* O-covered Mo(110) (0.50 ML, threefold sites, 2×1), Cl atom (in Cl3Hf; bonded to Hf, and to Mo of the surface) of reacted HfCl4 (split into Cl3Hf (on Mo and O) and Cl (on Mo)), at a coverage of 0.89/nm²: r2SCAN+rVV10 (remark: other products may be lower) d_Cl-Hf 2.46 Å, Cl–Mo(surf) bond length 2.64 Å, vertical distance above the highest heavy atom of the adsorbate-free surface 1.4 Å
* layered hexagonal GaN alloyed with Lu (25% of the cation sublattice), flat layers imposed, σ = 0, single SQS configuration, Ga36Lu12N48: r2SCAN+rVV10 effective coordination number of Ga 3.7, mean bond length of gallium atoms 1.980 Å, effective coordination number of Lu 4.7, mean bond length of lutetium atoms 2.202 Å, effective coordination number of N 3.8, mean bond length of nitrogen atoms 2.024 Å
* the transition state of the gas-phase abstraction MoCl4 + SiH3 → MoCl3 + SiH3Cl, quartet path: ωB97X-D3(BJ) imaginary frequency magnitude 152 1/cm, internuclear distance R(Mo–Si) of the additional bond between the two reactant fragments 2.75 Å, Mo-Si Mayer bond order (extra bond between the reactants) 0.43, total Hirshfeld charge of the reactant 1 fragment -0.08 e, summed atomic spin populations Σρ_spin of the reactant 1 fragment 2.75
* isolated slab with 4 metal-atom layers built from bulk non-polar Pbcn HfO2 in the (100) orientation, 4.9 x 5.7 x 5.2 Å reference cell for hkl, uncovered surfaces: r2SCAN+rVV10 (remark: not checked against measurements) cation Bader charge averaged over cation layer 1 on both sides (layer 1 = outermost) 2.54 e, cation Bader charge averaged over cation layer 2 on both sides (layer 1 = outermost) 2.66 e
* bare ruthenium(0001), tricarbonyl(1,3-cyclohexadiene)ruthenium adsorbed on a full inhibitor layer of butylphosphonic acid (bound by BuPO3H2 → PC4H10O3* + ½ H2; 5.7 per nm²), less one molecule per cell,, in-plane cell area 1.57 nm², pressure of the gas 10 Pa: transition-state theory on optB88-vdW//r2SCAN+rVV10 (remark: not checked against measurements; the reference layer relaxed to a lower form; with estimated vibrations) log10(equilibrium coverage) of the molecularly adsorbed species at 250 °C, as a fraction of sites and with reactions neglected -8.3
* bulk FeCl2 (C2/m), etch reaction FeCl2(s) + CO(g) → FeCl2(CO)(g): r2SCAN+rVV10 overall reaction energy, normalized per atom removed 1.20 eV
* cubic Sc2O3 (Ia-3), interstitial B: HSE06 hybrid DFT (remark: a lower state may be missing; the host's gap may be too narrow; this method missed its lab check) ε(+1/+3) − E_v 4.32 eV, E_c − ε(+1/+3) 1.39 eV
* α-GaN, arsenic incorporated on the gallium sublattice, charge +1, spin 1/2, about C3v symmetry, nucleus: Ga with 4 N at 1.93 to 1.99 Å, 5.17 Å from the atom with the most spin, mean of 3 alike: HSE06 hybrid DFT (remark: this charge is never the stable one) ⁶⁹Ga quadrupolar coupling constant C_Q 19.1 MHz, asymmetry parameter η 0.14, site spin magnetisation (Voronoi-cell integration) 0.009 electrons, integrated s spin density inside the atomic PAW sphere 0.002 electrons, atomic p spin population ρ_p (PAW sphere) 0.004 electrons, d-orbital spin population in the atom's PAW sphere 0.002 electrons